Simulation summary

## aqueous cleavage of the Si-O bond of Si(CH3)-O at a corner of the cage Si4O6, whose other corners bear H (a cluster model of a low-k organosilicate) by water (helped by H3PO4), 3 further explicit waters, etchant at 1 mol/L, direct path with no adduct
ωB97M-V/SMD//B3LYP-D4 results
remark: this method missed its lab check
free energy of activation ΔG_act (25 °C, max. rise from reactants or any prior minimum): 76.5 kJ mol⁻¹
log10 of the Eyring rate constant per bond (s⁻¹) at 25 °C and 1 M etchant: -0.6
log k2 (Eyring, per bond, k2 in M⁻¹ s⁻¹, 25 °C, infinite dilution): -0.6

## ilmenite-structured CaTiO3, stress-free
HSE06 on r2SCAN+rVV10 geometries results
remark: not checked against measurements; the ilmenite-type cell's phonons weren't tested
relative energy (perovskite = 0): 175.0 meV per formula unit

## ZrO2 in Pca21, N on O's site, on the 4a site with 3 Zr + 1 O neighbours at a mean 2.23 Å
HSE results
remark: a further charge may be stable; not checked against measurements
lower limit of the stable charge states: -1 e

## interstitial H in amorphous InGaZnO4 (cooled at 3 K/ps), charge -1, with H bonded to Zn at 1.58 Å, Zn at 1.81 Å, and 2.35 Å from the nearest O
r²SCAN results
remark: a learned potential made the glass; this method's wavenumbers just missed their lab check
highest H vibrational frequency in the harmonic approximation: 1711 cm^-1
QB(H): -0.41 e

## N on the O site at the 180° ferroelectric domain wall on the (100) plane in tetragonal PbTiO3, with a and b clamped to SrTiO3, charge -1, defect at (0.5, 0.5, 0) of the non-polar parent's cell, one defect per 65 Å² of wall, wall moving held flat
r2SCAN on r2SCAN+rVV10 geometries results
remark: not checked against measurements
domain-wall motion barrier without the defect, for the same wall area: 0.331 eV

## gaseous SiF2(OSiH3), name: difluoro(siloxo)silicon
ωB97X-D3(BJ) results
zero-point energy: 0.988 eV
smallest harmonic wavenumber: 36 cm^-1
maximum harmonic vibrational wavenumber: 2283 cm^-1

## am-Ga2O3, O atom (bonded to 3 Ga; 2.55 Å from the defect) (the lower in coupling of 2 such) at an O vacancy holding one H (charge -1; as H on metal; the missing O was bonded to 3 Ga; nearest metals Ga at 1.6 Å, Ga at 1.9 Å, Ga at 2.4 Å, Ga at 3.2 Å and Ga at 3.5 Å)
r²SCAN results
remark: such values missed their lab check; a learned potential made the glass; metals trap two of the electrons, and in HSE06 such forms are almost never as stable as charge +1
C_Q(¹⁷O): 5.91 MHz
ηQ: 0.42

## the reaction SiH4* + I* → SiH3* + HI* on Si-terminated ZrSi2(021) (axes c < a < b)
harmonic transition-state theory on r2SCAN+rVV10//rev-vdW-DF2 results
remark: the same calculation in rev-vdW-DF2 missed its lab check on barriers
log10 of the forward rate coefficient in s⁻¹ per surface site at 200 °C, for unit coverages of the reactants: -4.9
log10 of the forward rate coefficient in s⁻¹ per surface site at 300 °C, for unit coverages of the reactants: -2.0
log10 of the forward rate coefficient in s⁻¹ per surface site at 400 °C, for unit coverages of the reactants: 0.0
log10(k_rev/s⁻¹) at 300 °C, per site at unit coverages: 3.8

## amorphous mixed oxide of indium, gallium and zinc in the atomic proportions 5:1:3, In atom (bonded to 6 O; 2.57 Å from the defect) at an O vacancy holding two H (charge +2; as one H on metal and a hydroxyl; the missing O was bonded to 2 In and 1 Zn; nearest metals In at 2.0 Å, In at 2.1 Å, Zn at 2.3 Å, In at 3.2 Å and Zn at 3.3 Å)
LAK on r2SCAN geometries results
remark: such values missed their lab check, which had only other elements; a learned potential made the glass
QCC C_Q for In-115: -135 MHz

## H-terminated Si(100)-(2×1) with one H per dimer atom, reaction Si-H* + Si(nPr)Cl3 → Si-Si(nPr)Cl2* + HCl (ligand exchange on a hydrogen-ended surface), 1.18 nm² cell
ωB97M-V//r2SCAN+rVV10 with a CCSD(T) cluster correction results
remark: not checked against measurements
energy barrier measured from the adsorbed state: 2.03 eV
relative energy of the transition state (zero = separated reactants): 1.57 eV
activation energy of the reverse reaction starting from the adsorbed products: 1.42 eV
max(Ej − Ei) over all states i and later states j of the reaction path, including the desorbed state: 2.03 eV

## bare Mo(110), N atom (in C6H18HfN3; bonded to 2 C and Hf) of the adsorbed product of the step Hf(NMe2)4 → Hf(NMe2)3* + NMe2*, coverage 0.89 per nm²
r2SCAN on r2SCAN+rVV10 geometries results
remark: the product may have lower forms; the hole is probably overscreened in this small cell; a charge-transfer final state, so the main line may lie higher
Bader charge of N with the core hole (hole charge included): -1.19 e
number of electrons gained by the adsorbate on core-hole formation from Bader analysis, which overestimates the charge transfer: 0.78

## Cl-for-O substitution in amorphous In-Zn oxide with 5 In to every 1 Zn, charge -1, as a chloride ion, with two electrons trapped near it, with Cl bonded to Zn at 2.31 Å, In at 2.66 Å, In at 2.88 Å, In at 2.90 Å, In at 2.96 Å
r²SCAN results
remark: a learned potential made the glass; in a larger cell the conduction band may take its electrons
wavenumber of the highest harmonic normal mode of the defect in a frozen host: 271 cm^-1
net charge on that Cl (Bader partitioning): -0.69 e

## amorphous SiO2 with 4.1×10¹⁴ OH/cm², reaction O-H* + MoO2Br2 → O-MoO2Br* + HBr at a full inhibitor layer of acetic acid (bound by AcOH + OH* → C2H3O2* + H2O; 3.4 per nm²), 1.45 nm² cell
r2SCAN+rVV10 results
remark: one patch of a glass that a learned potential made; the slab has a lower form
Bader charge on the reacting O atom in the transition state: -1.44 e
Bader charge on the reacting H atom in the transition state: 0.39 e
Bader charge on the reacting Mo atom in the transition state: 2.53 e
Bader charge on the reacting Br atom in the transition state: -0.40 e

## amorphous InGaO_x (In/Ga = 1/1), 12 O atoms (those within 4 Å of the defect) at an O vacancy (charge 0; the missing O was bonded to 1 In and 2 Ga; nearest metals Ga at 1.6 Å, In at 1.6 Å, Ga at 2.7 Å, Ga at 3.0 Å and In at 3.2 Å)
r²SCAN results
remark: not checked against measurements; a learned potential made the glass
mean O 1s binding energy shift in the initial-state approximation, relative to the same atoms without the defect: -0.11 eV

## atomic H adsorbed on Si-terminated tetragonal MoSi2(112) precovered with 9.7 H per nm², 1.24 nm² cell
optB88-vdW//rev-vdW-DF2 results
remark: the same calculation in rev-vdW-DF2 missed its lab check on clean surfaces; the surface itself rearranges
formation energy referenced to gas-phase H2: 0.02 eV
weakening of adsorption relative to the clean surface (positive if weaker): 0.56 eV

## amorphous WO3 surface bearing 4.1 OH groups per square nanometer, a model of the native oxide on W metal, bis(ethylcyclopentadienyl)ruthenium adsorbed on a full inhibitor layer of bis(dimethylamino)dimethylsilane (bound by SiMe2(NMe2)2 + 2 H* → SiC4H13N* + C2H7N; 2.0 per nm²), 1.46 nm² cell
transition-state theory on ωB97M-V//r2SCAN+rVV10 results
remark: not checked against measurements; one patch of a glass that a learned potential made; with estimated vibrations
kB T² d ln k_des/dT for molecular desorption at 250 °C: 0.85 eV
log10 of the rate constant for non-dissociative desorption in s⁻¹ at 150 °C: 8.1
log10 of the rate constant for non-dissociative desorption in s⁻¹ at 250 °C: 10.1
log10 of the rate constant for non-dissociative desorption in s⁻¹ at 350 °C: 11.3

## SiCl3CH3 adsorbed on the silicon-terminated (021) face of the C49 polymorph of TiSi2 (a axis shortest, b axis longest)
detailed balance with unit sticking on rev-vdW-DF2 results
remark: this method missed its lab check on binding energies
lg(k_des/s⁻¹) at T = 200 °C: 12.6
lg(k_des/s⁻¹) at T = 300 °C: 13.1
lg(k_des/s⁻¹) at T = 400 °C: 13.4

## pristine TiN(100), reaction [CHO2]* + MoCl5 → Cl* + [CHO2]MoCl4* at a full inhibitor layer of HCOOH (bound by HCOOH → CHO2* + ½ H2; 5.6 per nm²), 1.78 nm² cell, gas at 10 Pa
transition-state theory on optB88-vdW//r2SCAN+rVV10 results
remark: not checked against measurements; each molecule is taken to wait as the bound ion; from a constrained structure, not a true saddle; the adsorbed precursor is ionized, so this holds only at about one per cell; with estimated vibrations
Arrhenius activation energy of the surface reaction starting from the adsorbed state at 400 °C: 1.16 eV
decadic logarithm of the rate coefficient in s⁻¹ for reaction out of the adsorbed state at 400 °C: 2.6
log10(r_fwd / s⁻¹) per site at 400 °C, reverse reaction neglected: -1.1

## monoclinic hafnium(IV) oxide in #14, indium substitutional on hafnium neighboring an oxygen vacancy, on the O site with 3 Hf neighbours at a mean 2.08 Å, net spin 1 μB at charge +2 and 0 μB at charge +1
HISS results
remark: from an extrapolated curve; such values missed their lab check
relaxation energy in charge state +2, from the equilibrium geometry of charge state +1: 1.38 eV
Huang–Rhys factor S for relaxation in charge state +2 from the geometry of charge state +1: 43

## ZrO2 (polar orthorhombic, No. 29) doped with In and Ta on 12.5% and 12.5% of the cation sites respectively, stress-free, one quasi-random Zr24In4Ta4O64 cell, uniform polarization reversal through the tetragonal structure
r2SCAN+rVV10 results
remark: not checked against measurements
energy barrier for polarization reversal: 50.2 meV per formula unit
relative energy of the reversed state (initial state = 0, dopants not redistributed): 0.2 meV per formula unit
half the switched polarization along c: 52.7 μC cm⁻²

## zinc-blende Si0.5Ge0.5, silicon vacancy neighboring a hydrogen interstitial, an ordered alloy, charge +1, atom: Ge with 1 H at 1.54 Å and 3 Si at 2.39 Å, 1.5 Å from the defect
r²SCAN results
remark: leaves out electrons in basins with no nucleus
net Bader charge on Ge in the ground state: -0.03 e
Δq_Bader(Ge) relative to the pristine bulk: 0.32 e

## baddeleyite-type TiO2 with 6 Hf for Ti in 8 formula units, one quasi-random cell, stress-free, space group P1
r2SCAN+rVV10 results
remark: not checked against measurements; the baddeleyite-type cell's phonons weren't tested
avg. bond distance for Ti: 2.020 Å
effective coordination number (ECoN) of Ti: 6.2
avg. bond distance for Hf: 2.116 Å
effective coordination number (ECoN) of Hf: 6.8

## Ge–Te bond oxidation in GeH2(OH)-TeGeH3 (GeTe cluster model) by aqueous H2O2, 3 further explicit waters, etchant at 1 mol/L, multistep oxidation
r2SCAN-D4/SMD//B3LYP-D4 results
remark: this method missed its lab check; B3LYP-D4 and ωB97M-V disagree, so the saddle may be misplaced
free energy of activation ΔG_act (25 °C, max. rise from reactants or any prior minimum): 55.4 kJ mol⁻¹
log10 of the Eyring rate constant per bond (s⁻¹) at 25 °C and 1 M etchant: 3.1

## B at the P site of monolayer black phosphorus (free-standing)
dielectric-dependent range-separated hybrid r2SCAN results
remark: such values missed their lab check
(0/1-) defect level above the top of the valence band: 1.73 eV
(0/1-) defect level below the bottom of the conduction band: 0.42 eV
absolute (0/-1) transition level (vacuum level = 0): -4.03 eV